Calculated properties

beta-SrSi2 (I4_1/amd, #141), Ba-for-Sr substitution (Ba_Sr), site fraction 1/10 by PET-MAD-S 1.6 (machine-learned potential) -> ΔE_sub 0.14 eV
KHg2 (Imma, #74), Sr-for-K substitution (Sr_K), site fraction 1/8 by r²SCAN -> ΔE_sub -0.54 eV
Ga2Al2AsSb3 (R3m, #160), Si-for-Al substitution (Si_Al) (site 1 of 2), site fraction 1/8 by PBEsol -> ΔE_sub 1.14 eV
cinnabar HgTe, Cl-for-Te substitution (Cl_Te), +2.25% biaxial strain in the (0001) plane, 1/12 doping by r²SCAN (remark: doubtful) -> ΔE_sub -0.23 eV
SiGe (P2/m, #10), C-for-Ge substitution (C_Ge) (next to 1 Ge and 3 Si), site fraction 1/12 by RPBE (remark: doubtful: it includes the strain energy of another functional's geometry) -> ΔE_sub 2.05 eV
GeSi3 (R3m, #160), As-for-Ge substitution (As_Ge), site fraction 1/7 by PBEsol (remark: doubtful: it includes the strain energy of another functional's geometry) -> ΔE_sub 0.37 eV
Sn2SeS3 (R-3m, #166), Cl-for-S substitution (Cl_S), site fraction 1/12 by PBE -> ΔE_sub -0.58 eV
Ba3N (P6_3/mcm, #193), La-for-Ba substitution (La_Ba), site fraction 1/18 by r2SCAN+D4 (remark: doubtful: it includes the strain energy of another functional's geometry) -> ΔE_sub -0.48 eV
TiMo3Se3Te5 (P3m1, #156), As-for-Se substitution (As_Se) (site 3 of 3), site fraction 1/9 by LDA -> ΔE_sub 1.17 eV
cubic Ag2O (Pn-3m, #224), Cl-for-O substitution (Cl_O), site fraction 1/8 by PBE (remark: doubtful) -> ΔE_sub 0.92 eV
Pt2Al3 (P-3m1, #164), Ga-for-Al substitution (Ga_Al) (6-fold site), site fraction 1/18 by PBE -> ΔE_sub 0.71 eV
Zr3VC4 (Pm-3m, #221), Ta-for-vanadium substitution (Ta_V), site fraction 1/4 by rev-vdW-DF2 (remark: doubtful: it includes the strain energy of another functional's geometry) -> ΔE_sub -1.66 eV
LiAgCl2 (C2/m, #12), Na-for-Li substitution (Na_Li), site fraction 1/8 by SevenNet-0 (machine-learned potential) -> ΔE_sub -0.07 eV
CsRb3 (Fm-3m, #225), Sr-for-Cs substitution (Sr_Cs), site fraction 1/8 by PBEsol -> ΔE_sub 0.55 eV
CsRbSb2O6 (Fm-3m, #225), Tl-for-Rb substitution (Tl_Rb), site fraction 1/4 by LDA (remark: doubtful: it includes the strain energy of another functional's geometry) -> ΔE_sub 2.01 eV
AlB2-type ZrB2 (P6/mmm, #191), Hf-for-Zr substitution (Hf_Zr), site fraction 1/8 by MS2 (remark: doubtful: it includes the strain energy of another functional's geometry) -> ΔE_sub 0.01 eV
AlIn3P4 (P-43m), Hg substituting for Al, 1 in 4 by PBEsol (remark: doubtful) -> ΔE_sub 1.98 eV
NiAs-type PdSb, Bi-for-Sb substitution (Bi_Sb), site fraction 1/16 by PET-OMAD-S (machine-learned potential) -> ΔE_sub 0.22 eV
Pt3In7 (Im-3m, #229), Cd-for-In substitution (Cd_In) (4-fold site), site fraction 1/28 by PBEsol (remark: doubtful) -> ΔE_sub 0.29 eV
WSe2, As-for-Se substitution (As_Se) in a sheet, site fraction 1/24 by PBEsol (remark: doubtful) -> ΔE_sub 1.65 eV
trigonal LiNbO3, W-for-Nb substitution (W_Nb), site fraction 1/8 by SCAN (remark: doubtful: it includes the strain energy of another functional's geometry) -> ΔE_sub 2.73 eV
rutile VO2, Bi-for-vanadium substitution (Bi_V), site fraction 1/8 by r²SCAN (remark: doubtful: it includes the strain energy of another functional's geometry) -> ΔE_sub 5.47 eV
TiNiSi4 (R-3m, #166), Pd-for-Ni substitution (Pd_Ni), site fraction 1/4 by PBEsol -> ΔE_sub 0.68 eV
W4S5Se3 (P3m1, #156), vanadium-for-W substitution (site 4 of 4), site fraction 1/12 by MACE-MPA-0 (machine-learned potential) (remark: doubtful: it includes the strain energy of another functional's geometry) -> ΔE_sub -0.10 eV